Computed values

- Si dangling bond (backed by three N) near the interface of SiO2 on Si3N4 (model 2), 2.4 Å into the amorphous Si3N4 from interface 2: HSE (remark: one site in one model; this method missed its lab check) vertical trap level E_T − E_V(a-Si3N4) for charge 0 → -1 3.84 eV, reorganization energy in the final charge state, q = 0 → -1 1.29 eV, vertical trap level E_T − E_V(a-Si3N4) for charge -1 → 0 1.21 eV, reorganization energy in the final charge state, q = -1 → 0 1.34 eV, mass-weighted structural difference between the equilibrium geometries in charge states 0 and -1 1.9 amu^½ Å